DFT results

## Cd<sub>2</sub>SnGeP<sub>3</sub>As (P1, #1)
LDA results
remark: doubtful: it includes the strain energy of another functional's geometry
Cd<sub>2</sub>Ge<sub>2</sub>P<sub>3</sub>As–Cd<sub>2</sub>Sn<sub>2</sub>P<sub>3</sub>As mixing energy (C2 endmembers as reference): 3.458 meV per atom